WTeO6 (space group P4/mmm, #123) by MACE-MPA-0 (machine-learned potential) → lowest optical phonon at the zone centre (negative if imaginary) 34.03 cm⁻¹